Within r²SCAN+rVV10, LaAgMgAl4 (space group P4/mmm) (on the lattice of LaAgMgIn4) is found to have an electronic DOS in a window of about ±0.2 eV centered on the Fermi energy of 0.459 states/eV per atom.

Within LDA, VW2CN2 (space group C2) (at 5 GPa) is found to have an electronic DOS in a window of about ±0.2 eV centered on the Fermi energy of 0.344 states/eV per atom.

Within r2SCAN, Ti₂MoRu (space group Fm3̄m, No. 225) is found to have an electronic DOS in a window of about ±0.2 eV centered on the Fermi energy of 0.937 states/eV per atom and an avg. Fermi velocity vF of 4.867 10⁵ m/s.

VMoC₂ (space group R3m, No. 160) was studied in HSE12s, where its electronic DOS in a window of about ±0.2 eV centered on the Fermi energy equals 0.384 states/eV per atom, its avg. Fermi velocity vF equals 4.567 10⁵ m/s, its polycrystalline shear modulus in the Voigt-Reuss-Hill approximation equals 239.9 GPa, its Hill-averaged Young's modulus equals 593.8 GPa, its elastic stiffness constant C11 equals 679.8 GPa and its elastic stiffness constant C12 equals 181.0 GPa.

WRu₄Al₃ (space group I4/mmm, No. 139) (-2.25% strain along the [100] axis, no transverse cell relaxation) was studied in r2SCAN, where its electronic DOS in a window of about ±0.2 eV centered on the Fermi energy equals 0.284 states/eV per atom and its uniaxial stress (tension positive) equals -10.57 GPa.

ZrCoGe₂Si₂ (space group R3m, No. 160) was studied in r²SCAN+rVV10, where its electronic DOS in a window of about ±0.2 eV centered on the Fermi energy equals 0.259 states/eV per atom.

Cu2Al (space group Fm-3m) was studied in r2SCAN, where its electronic DOS in a window of about ±0.2 eV centered on the Fermi energy equals 0.374 states/eV per atom, its avg. Fermi velocity vF equals 11.52 10⁵ m/s, its Drude plasma energy ħω_p averaged over directions equals 9.560 eV and its ρ0λ averaged over transport directions equals 6.425 10⁻¹⁶ Ω m².

Within r2SCAN, Zn2Sn2AsBiSb2 (space group C2) is found to have an electronic DOS in a window of about ±0.2 eV centered on the Fermi energy of 0.015 states/eV per atom.

Within rev-vdW-DF2, AuSn₂Sb (space group R3m, No. 160) is found to have an electronic DOS in a window of about ±0.2 eV centered on the Fermi energy of 0.522 states/eV per atom and an avg. Fermi velocity vF of 8.168 10⁵ m/s.

Within LDA, V2B3 (space group Cmcm) (+2% biaxial strain in the (001) plane) is found to have an electronic DOS in a window of about ±0.2 eV centered on the Fermi energy of 0.418 states/eV per atom.

CaNiGa2 (space group Cmcm) was studied in HSE06, where its electronic DOS in a window of about ±0.2 eV centered on the Fermi energy equals 0.365 states/eV per atom.

MgPt₂In (space group I4/mmm, No. 139) (biaxially strained by -3% in the (001) plane) was studied in r²SCAN-L, where its electronic DOS in a window of about ±0.2 eV centered on the Fermi energy equals 0.217 states/eV per atom, its avg. Fermi velocity vF equals 11.37 10⁵ m/s, its energy difference ΔE with respect to the unstrained lattice equals 20.86 meV atom⁻¹ and its average in-plane normal stress (+ tensile, − compressive) equals -7.054 GPa.

In4NPAs2 (space group P3m1) was studied in r²SCAN+SOC, where its electronic DOS in a window of about ±0.2 eV centered on the Fermi energy equals 0.077 states/eV per atom.

Within r²SCAN+rVV10, Re₂S₃Se (space group Pm, No. 6) is found to have an electronic DOS in a window of about ±0.2 eV centered on the Fermi energy of 0.276 states/eV per atom.

Within HSEsol, Zr2RhGe (space group P21/m) is found to have an electronic DOS in a window of about ±0.2 eV centered on the Fermi energy of 0.555 states/eV per atom.

La₂PtAu (space group R3m, No. 160) was studied in LDA+SOC, where its electronic DOS in a window of about ±0.2 eV centered on the Fermi energy equals 0.578 states/eV per atom and its avg. Fermi velocity vF equals 3.649 10⁵ m/s.